Within DFT-PBEsol, t-phase HfO2 (P42/nmc) with 6.25% La (cation-site basis) and 1.56% compensating O vacancies (O-site basis) (epitaxially strained to the (001) plane of the polar phase at -3% biaxial strain, in its own lowest-energy orientation, single Hf30La2O63 SQS) (remark: the same calculation in r2SCAN+rVV10 missed its lab check; the tetragonal cell is distorted, and is tetragonal only on average) is found to have an energy relative to the polar Pca21 film of 25.5 meV per formula unit. Interstitial Mg in rutile GeO2 in P42/mnm (charge +2, no free-carrier scattering, 1e20 defects/cm³) was studied in PBEsol (partly with r2SCAN force constants) + T-matrix and Boltzmann transport (remark: the same calculation in r2SCAN missed its lab check on dopants that give free carriers; the defect's scattering is probably a little low), where its mean phonon-defect scattering rate (1.5 THz) equals 3.6 ns⁻¹, its mean phonon-defect scattering rate (2 THz) equals 13 ns⁻¹, its mean phonon-defect scattering rate (3 THz) equals 82 ns⁻¹, its mean phonon-defect scattering rate (4 THz) equals 200 ns⁻¹, its mean phonon-defect scattering rate (6 THz) equals 140 ns⁻¹ and its mean phonon-defect scattering rate (8 THz) equals 130 ns⁻¹. Within DFT-HSE06, an N atom (bonded to 4 Ga at 1.91 to 1.99 Å; 2.3 Å from the defect's centre; 1.6 Å into the GaN from the interface at the Ga face (0001) of GaN) at interstitial H (charge -1; 2.9 Å into the GaN from the interface at the Ga face (0001) of GaN) in a stack of Al0.25Ga0.75N coherently grown on (0001)-oriented GaN (remark: one small model of the interface; the alloy is an ordered stand-in) is found to have an intrinsic-atomic-orbital (IAO) charge of N (ground state) of -0.85 e. Within optB88-vdW on rev-vdW-DF2 geometries, an ordered monolayer of the amine C18H39N (R-NH2 → RNH2*, R = octadecyl) on bare (010) facet of the β polymorph of Ga2O3 (grafting density 4.37 molecules/nm², 3 per simulation cell) (remark: not checked against measurements; the uncoated surface has a lower, rebuilt form; includes a rearrangement of the surface) is found to have a reaction energy per molecule (from the uncoated surface and the gas, negative if favourable) of -3.68 eV. Within r2SCAN+rVV10, a surface O atom (bonded to 2 Zr, and to Si of the adsorbate; level with the adsorbate-free surface's top heavy atom) beside intact adsorbed SiH4 on clean monoclinic ZrO2(-111) surface (coverage = 0.75/nm2) (remark: at best metastable, as a reacted form is lower) is found to have a shortest bond length O-Zr of 2.08 Å, a longest bond length O-Zr of 2.21 Å and a bond length O-Si (to the adsorbate) of 1.73 Å. the reaction Ru(dmbd)(CO)3* → Ru(CO)3* + dmbd* on Ru(10-15) precovered with 11.8 H per nm² (1.69 nm² cell, dmbd: 2,3-dimethylbutadiene) was studied in harmonic transition-state theory on rev-vdW-DF2 (remark: this method missed its lab check on clean surfaces' barriers; DFT didn't follow the whole path; may be too fast, as any rise to the separated fragments isn't counted), where its log10 of the reaction probability per collision from the gas (300 °C, if the layer doesn't block it) equals 0.0. Within HSE06 on r2SCAN geometries, an In atom (bonded to 5 O and 1 H; to 6 O without the defect; 2.24 Å from the defect) at an O vacancy holding two H (charge +2; as one H on metal and a hydroxyl; the missing O was bonded to 3 In and 1 Ga; nearest metals In at 2.1 Å, In at 2.2 Å, Ga at 2.4 Å, In at 2.4 Å and Ga at 3.7 Å) in amorphous In-Ga-Zn-O (In:Ga:Zn = 3:2:1) (remark: such values missed their lab check, which had only other elements; a learned potential made the glass) is found to have a quadrupole coupling C_Q of ¹¹⁵In of 297 MHz. Hf impurity in AlRu in Pm-3m (element-rich limits at μi = μi(pure element) or where a vacancy formation energy reaches zero, other compounds neglected) was studied in PBEsol on r2SCAN geometries (remark: the same calculation in r2SCAN missed its lab check; this route is in doubt), where its equilibrium activation energy of diffusion by Ru vacancies, from its most stable site (Ru-rich) equals 5.92 eV, its equilibrium activation energy of diffusion by Al vacancies, from its most stable site (Ru-rich) equals 5.90 eV, its equilibrium activation energy of diffusion by Ru vacancies, from its most stable site (Al-rich) equals 2.75 eV and its equilibrium activation energy of diffusion by Al vacancies, from its most stable site (Al-rich) equals 7.74 eV. Within DFT-r2SCAN, an O atom (bonded to 2 In and 1 Ga; 3.16 Å from the defect) at interstitial H (charge +1; as a hydroxyl; nearest metals Zn at 2.4 Å, Zn at 2.5 Å, In at 2.6 Å, Ga at 2.6 Å and Ga at 2.8 Å) in amorphous In-Ga-Zn-O (In:Ga:Zn = 4:1:1) (remark: such values missed their lab check; a learned potential made the glass) is found to have a quadrupole coupling C_Q of ¹⁷O of 5.13 MHz and a field-gradient asymmetry η of 0.54. Within DFT-PBEsol, polar Pca2₁ Hf0.5Zr0.5O2 containing Sr on 3.12% of cation sites together with compensating O-site vacancies on 1.56% of O sites (biaxially strained (-1%) (111) film, single Zr16Hf15SrO63 SQS, coherent polarization reversal, O-crossing path through Pbcm (cation planes traversed)) (remark: not checked against measurements) is found to have a switching barrier of 143.3 meV per formula unit, an energy of the reversed state relative to the start, with the dopants left in place of 0.4 meV per formula unit and a spontaneous polarization (half the charge switched along c) of 64.1 μC/cm². Mg on Hf's site next to a vacancy of O in HfZrO4 in Pc (an ordered alloy, in its lowest form at each charge) was studied in DD-r2SCAN (remark: not checked against measurements), where its relaxation volume (charge -2, Fermi level at the valence band top) equals -0.8 Å³, its relaxation volume (charge -2, Fermi level at the conduction band bottom) equals -5.1 Å³, its slope of the formation energy with tensile biaxial strain in the (001) plane (charge -2, Fermi level at the valence band top) equals 11 meV/% and its slope of the formation energy with tensile strain under uniaxial stress along [100] (charge -2, Fermi level at the valence band top) equals 47 meV/%. Within DFT-HSE06, the germanium-iron pair (Ge(Si)–Fe(i)) in diamond cubic Si in Fd-3m (spin magnetic moments of 3 and 2 μB in charge states +1 and 0, respectively) (remark: the pair isn't bound at some charges; such values missed their lab check) is found to have a relaxation energy (charge +1, from the geometry of charge 0) of 0.10 eV, a Huang Rhys factor (charge +1, from the geometry of charge 0) of 3.9, an effective phonon energy (charge +1, along the +1/0 configuration coordinate) of 27 meV, a relaxation energy (charge 0, from the geometry of charge +1) of 0.10 eV, a Huang Rhys factor (charge 0, from the geometry of charge +1) of 3.7 and an effective phonon energy (charge 0, along the +1/0 configuration coordinate) of 27 meV. Within r2SCAN+rVV10 on rescaled r2SCAN geometries, interstitial phosphorus (P(i)) diffusion in Al3Ti in I4/mmm (pathway passes through substitutional P on the Al site, with the Al atom kicked out) (remark: not checked against measurements) is found to have a migration barrier for diffusion in three dimensions (without zero-point energy) of 1.52 eV and a migration barrier for diffusion in three dimensions (with zero-point energy from r2SCAN) of 1.51 eV. The band of the bend of OH bonded to two Al (the 2nd highest in wavenumber of 3 such; one mode per cell) at the reacting site before the step O-H* + HfBr4 → O-HfBr3* + HBr on hydroxylated α-Al2O3(0001), with 15.3 bridging OH per nm² (1.4 nm² cell) was studied in DFT-PBEsol (remark: not checked against measurements; less sure, as it couples to atoms that were held; rough, from few k-points), where its infrared intensity (per cell, summed over both in-plane directions) equals 13 km/mol. Within RPBE//r2SCAN+rVV10, the etch step (*N)SiF3 + Cl(g) → *N• + SiClF3(g) (Cl• breaking the last Si-N back bond, from the Si side; once the site has reacted with 2 HF) on β-Si3N4(0001) facet functionalized with F at 6.0/nm² and NH at 6.0/nm² (1.50 nm² supercell) (remark: r2SCAN+rVV10 missed its lab check on barriers; semilocal DFT tends to lower or remove radicals' barriers) is found to have an activation barrier (from the adsorbed state) of 0.35 eV and a reverse barrier (from the adsorbed products) of 0.77 eV. N-substituted BaZrO3 perovskite (2 N replacing O, 1 O vacancy, 8-f.u. cell) (lowest-energy config. found, stress = 0, SG P1, pseudocubic a ≤ b ≤ c, single domain, 0 K, const. strain) was studied in DFT (LDA) (remark: not checked against measurements; functionals disagree on whether it's polar; the cell is polar, so this may be a frozen ferroelectric's response), where its permittivity between fields of ±1 MV/cm (along a) equals 41.4, its polarization induced by 1 MV/cm (along a, in the stiffer sense) equals 3.54 μC/cm², its energy density stored at 1 MV/cm (along a, in the stiffer sense) equals 1.76 J/cm³, its polarization induced by 1 MV/cm (along a, in the softer sense) equals 3.62 μC/cm² and its energy density stored at 1 MV/cm (along a, in the softer sense) equals 1.82 J/cm³. Within r2SCAN+rVV10, a shorted capacitor of polar (Pca21) Hf0.5Zr0.5O2 (001) between O-ended RuO2(100) electrodes (8 cation planes thick, ordered alloy, rutile RuO2 strained to fit the film, abrupt single-domain model, polarization counted from cubic fluorite, with 1/2 O removed for each outermost cation at its top interface, polarized toward the top interface, polarity named as it started, at the interface that the polarization points toward) (remark: not checked against measurements; the film didn't stay uniform, so its phase and any polarization are only the starting ones; the relaxation didn't fully converge; an electrode reconstructed; the film reconstructed here) is found to have a distance from the film's outermost cations to the electrode's first plane of 1.30 Å, a buckling of the electrode's first plane of 0.50 Å, a Bader charge of the nearer half of the electrode of -4.60 e/nm², a mean Bader charge of the film's outermost O of -1.18 e and a greatest height of the film's O beyond its outermost cations of 1.18 Å. An O atom (bonded to 1 In and 3 Zn; 2.86 Å from the defect) at interstitial H (charge +1; as a hydroxyl; nearest metals Zn at 2.3 Å, Zn at 2.4 Å, In at 2.5 Å, In at 2.7 Å and Zn at 2.9 Å) in amorphous In-Zn-O with In:Zn = 1:5 was studied in DFT-r2SCAN (remark: such values missed their lab check; a learned potential made the glass), where its quadrupole coupling C_Q of ¹⁷O equals 1.86 MHz and its field-gradient asymmetry η equals 0.53. molybdenum substituting for aluminum at the coincidence interface of NiAl(110) with body-centered cubic tantalum (110) (1 solute per 0.70 nm², 2:3 surface unit cell match, twist angle 0°, Ta strain 0.1% and 0.1%) was studied in DFT-r2SCAN (remark: this method missed its lab check; an idealized interface, with no sites tried inside the Ta; the conductor would break within itself first), where its Rice-Wang change in the work of separation per solute atom (negative if embrittling) (solute on the Ta fracture surface) equals 2.03 eV and its change in the work of separation per area (solute on the Ta fracture surface) equals 0.47 J/m². The phosphorus-vacancy pair (P(Si)–V(Si)) in zinc-blende Si0.5Ge0.5 (atomically ordered alloy, net magnetization 1 μB/cell (q = 0), 2 μB/cell (q = -1)) was studied in DFT-r2SCAN (remark: the spin is unsure; the same atoms are lower as another defect; such values missed their lab check), where its emission width at 0 K (electron capture at charge 0) equals 0.07 eV and its emission width at 0 K (hole capture at charge -1) equals 0.05 eV. The band of the O-H stretch of OH bonded to Ga (one mode per cell) at the reacting site before the step O-H* + MoO2Cl2 → O-MoO2Cl* + HCl on a-InGaZnO4 terminated by OH at an areal density of 6.9 nm⁻² (1.2 nm² surface cell) was studied in DFT-PBEsol (remark: not checked against measurements; one small patch, and a learned potential made the glass; rough, from few k-points), where its infrared intensity (per cell, summed over both in-plane directions) equals 14 km/mol. The removal of one surface atom as NH3(g) on amorphous Si2N2O with 1.7 NH2, 3.4 OH and 3.4 NH per nm², after adsorbing 3.4 HF per nm² (1.18 nm² supercell) was studied in HSE06//r2SCAN+rVV10 (remark: not checked against measurements; a rebuilt layer, which a real surface needn't reach; an upper bound; one patch of a glass that a learned potential made; the starting surface has a lower form), where its removal energy (at the easiest site found, with any ligands taken from the surface) equals 0.50 eV. Within transition-state theory on r2SCAN+rVV10, Mg/Cu(100), single adatom at a close-packed step (remark: this method missed its lab check on barriers) is found to have a rate per path of hopping on the terrace (25 °C) of 3.4e+07 s⁻¹, a rate per path of hopping on the terrace (100 °C) of 3.6e+08 s⁻¹, a rate per path of hopping on the terrace (250 °C) of 5.2e+09 s⁻¹ and a rate per path of hopping on the terrace (400 °C) of 2.3e+10 s⁻¹. The reaction Ca-O + HF → Ca-F + H-O of one molecule with one Ca-O bond in a-CaMgSi2O6 (at one 2.29 Å bond picked for a low transition state, with the attacked Ca bonded to 7 O, and the leaving O to 1 Si, 1 Mg and 1 Ca at angles of 93° and 143° to the bond) was studied in PBE0-D3(BJ) on r2SCAN+rVV10 geometries (remark: a learned potential made the glass), where its computed gap of the cell at Γ (before the molecule comes) equals 6.69 eV. Within RPBE ΔSCF on r2SCAN+rVV10 geometries, a surface Ta atom (bonded to 14 Ta, and to N of the adsorbate; 2.2 Å below the adsorbate-free surface's top heavy atom) beside reacted NF3 (split into N (on Ta) and 3 × F (on Ta)) on bare Ta(110) (coverage 0.81 per nm²) (remark: its lab check passed, but had no case like this; other products may be lower) is found to have a core-level Ta 4f7/2 binding energy (from the Fermi level, calibrated to one measured line) of 22.01 eV and a core-level Ta 4f7/2 binding-energy shift (relative to the substrate's own line) of 0.44 eV. A Xe atom (bonded to 2 F) of intact adsorbed XeF2 on clean anatase TiO2(101) surface (coverage = 0.86/nm2) was studied in r2SCAN ΔSCF on r2SCAN+rVV10 geometries (remark: not checked against measurements; at best metastable, as a reacted form is lower; less sure, as electrons probably drifted into a level that the hole pulls down), where its core-level Xe 3d5/2 binding-energy shift (relative to Xe bonded to 2 F in gaseous XeF2) equals -1.25 eV and its final-state (screening) part of the Xe 3d5/2 shift (relative to Xe bonded to 2 F in gaseous XeF2) equals -1.95 eV. Within DFT-HSE06, the sulfur-hydrogen pair (S(As)–H(i)) in ZB GaAs (charge +1, spin 1/2, about C3v symmetry, nucleus: Ga with 4 As at 2.44 to 2.45 Å, 6.78 Å from the atom with the most spin, mean of 3 alike) (remark: this charge is never the stable one; the isotropic part lacks core polarization) is found to have a principal ⁶⁹Ga hyperfine value (smallest in size) of 37.3 MHz, a principal ⁶⁹Ga hyperfine value (middle in size) of 38.4 MHz and a principal ⁶⁹Ga hyperfine value (largest in size) of 49.3 MHz. Within G0W0 from r2SCAN + r2SCAN relaxation energies, a phosphorus substitutional on zinc (P(Zn)) in zinc-blende ZnS in F-43m (remark: an unsure finite-size correction; the host's gap may be too narrow; not converged with the cell's size; not checked against measurements) is found to have a transition level above valence band (+3/+1) of 1.06 eV. Within rev-vdW-DF2, an adatom of Cl on free-standing monolayer 2H-WTe2 (remark: a further charge may be stable) is found to have a most stable charge with Fermi level in mid gap of -1 e. A Zn atom (bonded to 4 O; 2.44 Å from the defect) at an O vacancy (charge +2; the missing O was bonded to 1 Ga and 3 Zn; nearest metals Zn at 2.3 Å, Zn at 2.4 Å, Zn at 2.7 Å, Ga at 3.0 Å and Ga at 3.5 Å) in amorphous Ga-Zn-O with Ga:Zn = 1:2 was studied in HSE06 on r2SCAN geometries (remark: such values missed their lab check; a learned potential made the glass), where its quadrupole coupling C_Q of ⁶⁷Zn equals 32.3 MHz. the complex formed between MoO2Br2 and Si(NH2)4 in the gas phase before they react to yield MoO2(NH2)Br and SiBr(NH2)3 (singlet; second reactant: a molecular model of an amino group; surface modeled: silicon nitride) was studied in ωB97M-V//ωB97X-D3(BJ) (remark: not checked against measurements), where its enthalpy at 298 K relative to the separated reactants equals -110.2 kJ/mol. Within rev-vdW-DF2, HCOOH on Me-amd-precovered Ir(111) (2.5 Me-amd/nm²) (1.61 nm² cell, Me-amd: N,N'-dimethylacetamidinate) is found to have a net Bader charge on the adsorbate of -0.13 e, a work function change on adsorption of 0.51 eV and a highest harmonic wavenumber of the adsorbate of 3006 cm-1.